initially bare ZrN(100), after adsorbing 2.4 Cl per nm², 0.84 nm² cell
functional: r²SCAN+rVV10
remark: from a provisional projection
mean Cl-Zr ICOHP (added Cl bonded to 1 Zr): -4.65 eV
mean Cl-Zr bond order ICOBI (added Cl bonded to 1 Zr): 0.76